Calculated properties

- BaSrTi2O6 (P4/mmm), +1.6% biaxial strain in the (001) plane: r²SCAN volume per atom 13 Å³ per atom